We ran HSE06 on the point defect $\mathrm{Tc_{Al}}$ in α-aluminium oxide (space group R$\bar{3}$c) (charge +3, spin 1/2, about C1 symmetry, nucleus: Al with 6 O at 1.79 to 2.11 Å, 2.91 Å from the atom with the most spin) (remark: the isotropic part lacks core polarization) and found that its isotropic ²⁷Al hyperfine coupling a is 17.4 MHz and its axial ²⁷Al hyperfine coupling b (A∥ = a + 2b) is 1.77 MHz.